Calculated properties

## Sc7NbB16 (P6/mmm), dilute Nb solute
r2SCAN meta-GGA results
dopant solution energy: -3.09 eV
enthalpy of solution of the dopant at saturation: 0.05 eV
impurity relaxation volume Ω_rel: -4.0 Å³

## cubic W31Cd (Fm-3m), isolated Cd solute atom
DFT-LDA results
dopant solution energy: 2.17 eV
enthalpy of solution of the dopant at saturation: 2.17 eV
impurity relaxation volume Ω_rel: 2.2 Å³
solute-vacancy binding energy: 0.58 eV